Simulation summary

| Crystal | Symmetry | System | Theory | Remark | Result |
|---|---|---|---|---|---|
| amorphous oxide with a metal composition of In:Ga:Zn = 2:3:1 | - | Ga atom (with a share of the trapped electrons; neighbours O at 1.88, 1.90 and 1.95 Å; nearest metal In at 2.63 Å; 1.7 Å from the defect) at an O vacancy (charge 0; the missing O was bonded to 1 In, 2 Ga and 1 Zn; nearest metals In at 1.6 Å, Ga at 1.7 Å, Ga at 2.3 Å, Zn at 2.8 Å and Ga at 3.4 Å) | r2SCAN meta-GGA | not checked against measurements; a learned potential made the glass; with the core hole its sign may differ | Ga 1s binding energy shift without final-state effects, relative to the Ga average in the defect-free film -0.10 eV; initial-state contribution to the Ga 1s binding energy shift, referenced to the same atom with no defect present -0.01 eV |
| clean Mo(110) surface | - | C atom (bonded to 3 H and Si) of intact adsorbed SiMeCl3, surface coverage 0.89 nm⁻² | PBEsol ΔSCF on r2SCAN+rVV10 geometries | not checked against measurements; at best metastable, as a reacted form is lower | core-level C 1s binding-energy shift (relative to C bonded to 3 H and Si in gaseous SiMeCl3, after adding the adsorbate-free surface's work function) -1.27 eV |
| HfO2 | Pca21 | Ti on Hf's site next to interstitial O, charge +1, spin 1/2, about C1 symmetry, nucleus: Ti with 8 O at 1.91 to 2.70 Å, part of the defect, 2.16 Å from the atom with the most spin | HSE06 hybrid DFT | not checked against measurements; this charge is never the stable one; the electron may be partly the host's own; the sign means little, as η is near 1 | ⁴⁷Ti quadrupolar coupling constant -35.1 MHz; EFG asymmetry parameter η 0.93 |
| reaction Si3H8* → SiH3SiH2* + SiH3* on Si-terminated MnP-type RhSi(011) (axes b < a < c) precovered with 10.1 F per nm² | - | 1.58 nm² of surface per periodic cell | harmonic transition-state theory on optB88-vdW//rev-vdW-DF2 | the same calculation in rev-vdW-DF2 missed its lab check on clean surfaces' barriers; the surface itself rearranges; the layer rearranges into a lower form than its reference; the layer has a lower arrangement that the search missed; counts from the reactant's rearranged layer; the top may be too high, as its layer is in a higher form than the reactant's; may include a further rebuilding of the surface; only an estimate, as no saddle converged | 200 °C forward rate constant, log10(k/s⁻¹) -3.0; 300 °C forward rate constant, log10(k/s⁻¹) -0.1; 400 °C forward rate constant, log10(k/s⁻¹) 1.9 |
| partially Br-substituted Ge(110):H (one H per top Ge atom, 4.4 H nm⁻² exchanged for Br) | - | simulation cell with a 1.36 nm² cross-section parallel to the surface | rev-vdW-DF2//r2SCAN+rVV10 | r2SCAN+rVV10 missed its lab check on level shifts | vacuum level shift relative to the unmodified surface, referenced to the electrostatic potential deep in the slab 0.97 eV |
| elemental silicon | - | Niᵢ, zero net charge | r2SCAN + T-matrix | not checked against measurements; rough, as an atom is too loosely held to be harmonic | frequency of the lowest phonon-scattering resonance, sharp or broad, determined from scattering phase shifts 1.6 THz |
| sapphire (aluminium oxide) | - | Au_Al, charge +1, spin 1/2, about C1 symmetry, nucleus: O with 3 Al at 1.91 to 2.08 Å and 1 Au at 2.01 Å, 2.01 Å from the atom with the most spin | r2SCAN on HSE06 geometries | - | nuclear quadrupole coupling constant of ¹⁷O -6.70 MHz; site spin magnetisation (Voronoi-cell integration) 0.033 electrons |
| monoclinic zirconium oxide | P2₁/c | Ga_Zr–Ga_Zr complex, minimum-energy configuration at every charge state | r2SCAN meta-GGA | its two charges lie on unlike sites or axes; not checked against measurements | (0/2−) defect level above the top of the valence band 0.77 eV; dε(0/-2)/dP, referenced to the VBM 3 meV/GPa; ∂(E_CBM − ε(0/-2))/∂P -3 meV/GPa |
| Ti-doped polar orthorhombic Hf₀.₅Zr₀.₅O₂ (Pca2₁) with Ti on 12.5% of cation sites | - | (111)-oriented film at -2% epitaxial strain, biaxial, one Hf₁₄Zr₁₄Ti₄O₆₄ special quasirandom structure, uniform switching through the t-phase | r2SCAN+rVV10 | the tetragonal structure is distorted | transition-state volume per cation 32.84 Å^3; calculated energy gap (at the transition state) 3.51 eV |
| bond scission of adsorbed CCHCHCHCO that gives CCHCHCHC* and O* on rhodium (100) | - | - | r2SCAN+rVV10//rev-vdW-DF2 | not checked against measurements | reaction energy with each species adsorbed separately -0.23 eV |
| interstitial O near the interface of amorphous ZrO2 on amorphous Al2O3 | - | 1.5 Å into the amorphous Al2O3 from interface 1, bonded to 1 Al + 3 Zr at charge +2, bonded to 3 Al + 1 Zr at charge -2 | HISS | one site in one model; a metastable level in HSE06; not converged with the cell's size; the same calculation in HSE06 missed its lab check | E(0/-1) − E_V, with E_V of amorphous ZrO₂ 3.10 eV |
| V_N–2H complex near the Si₃N₄/Si(001) interface | - | distance from interface 1 into the amorphous Si₃N₄: 2.1 Å | HISS | one site in one model; includes a wider rearrangement of the stack; the defect moves or rebonds away from this site; the same calculation in HSE06 missed its lab check | thermodynamic transition level ε(+3/-1) relative to the Si valence band maximum 0.30 eV |